Computed values

## transition state of the gas-phase abstraction Si(CH3)3(N(CH3)2) + CF3 → Si(CH2)(CH3)2(N(CH3)2) + CHF3, doublet reaction channel
ωB97X-D3(BJ) results
distance between the C and H atoms of the bond being broken: 1.30 angstrom
Mayer bond order (MBO) of the C–H bond being broken: 0.59
forming C–H bond length: 1.40 angstrom
Mayer bond order of the forming C-H bond: 0.44

## product-side complex on the gas-phase abstraction pathway from Nb(CH₃O)₅ + O to Nb(CH₃O)₄(HCHO) + OH, triplet state
ωB97X-D3(BJ) results
C–H separation for the bond that undergoes scission in the reaction: 2.43 angstrom
C-H MBO (bond broken on reaction): 0.06
O–H distance (bond formed in the reaction): 0.97 angstrom
O-H Mayer bond order (bond formed by the reaction): 0.93

## gas-phase abstraction channel Ni(dmap)2 + CH₃ → Ni(CH₃N(CH₃)CH₂C(CH₃)O)(dmap) + CH₄, dmap: 1-dimethylamino-2-propoxide
ωB97X-D3(BJ) results
internuclear separation of the reacting C–H bond in the first reactant: 1.12 angstrom
C-H Mayer BO (reacting bond, reactant 1): 0.91
net charge on the Ni atom in reactant 1 by Hirshfeld partitioning: 0.17 e
Hirshfeld charge q(C) at the first reactant's reaction site: 0.00 e

## reactant complex of the gas-phase abstraction Ti(N(CH3)2)2Cl2 + NH2 → Ti(CH3NCH2)(N(CH3)2)Cl2 + NH3, spin doublet
ωB97X-D3(BJ) results
C–H separation for the bond that undergoes scission in the reaction: 1.10 angstrom
C-H MBO (bond broken on reaction): 0.94
N–H distance (bond formed in the reaction): 2.64 angstrom
N-H Mayer bond order (bond formed by the reaction): 0.00

## transition state of the gas-phase abstraction Co(EtCp)2 + CH3 → Co(cyclo[C(CH2CH2)CHCHCHCH])(EtCp) + CH4, on the triplet potential energy surface
ωB97X-D3(BJ) results
distance between the C and H atoms of the bond being broken: 1.32 angstrom
Mayer bond order (MBO) of the C–H bond being broken: 0.53
forming C–H bond length: 1.37 angstrom
Mayer bond order of the forming C-H bond: 0.53

## the gas-phase abstraction Nb(CH3O)5 + NH2 → Nb(CH3O)4(HCHO) + NH3
ωB97X-D3(BJ) results
internuclear separation of the reacting C–H bond in the first reactant: 1.10 angstrom
C-H Mayer BO (reacting bond, reactant 1): 0.96
net charge on the Nb atom in reactant 1 by Hirshfeld partitioning: 1.00 e
Hirshfeld charge q(C) at the first reactant's reaction site: -0.03 e

## gas-phase abstraction Rh(MeCp)(chd) + OH → Rh(cyclo[CH2CHCHCHCHCH])(MeCp) + H2O, chd: 1,3-cyclohexadiene
ωB97X-D3(BJ) results
internuclear separation of the reacting C–H bond in the first reactant: 1.11 angstrom
C-H Mayer BO (reacting bond, reactant 1): 0.94
net charge on the Rh atom in reactant 1 by Hirshfeld partitioning: 0.33 e
Hirshfeld charge q(C) at the first reactant's reaction site: -0.08 e